First-principles data

PBEsol on HSE06 geometries run on diamond cubic Si in Fd-3m, Au on Si's site next to interstitial Li, charge 0, spin 1, about C3v symmetry, nucleus: Au with 4 Si at 2.36 to 2.45 Å and 1 Li at 2.48 Å, part of the defect and with the most spin (remark: transition-metal guests' couplings missed their lab check; the ground state is unsure; the orbital term is left out, and may be large) finished: isotropic hyperfine parameter a for ¹⁹⁷Au = -11.5 MHz, dipolar part T of the ¹⁹⁷Au hyperfine coupling (A∥ = a_iso + 2T) = -6.62 MHz
HSE06 run on cubic magnesium oxide in Fm-3m, #225, Au dopant on a Mg site (AuMg), charge +1, spin 1, about Oh symmetry, nucleus: Au with 6 O at 2.17 Å, part of the defect and with the most spin (remark: transition-metal guests' couplings missed their lab check; the orbital term is left out, and may be large) finished: isotropic hyperfine parameter a for ¹⁹⁷Au = -157 MHz, dipolar part T of the ¹⁹⁷Au hyperfine coupling (A∥ = a_iso + 2T) = 0.00 MHz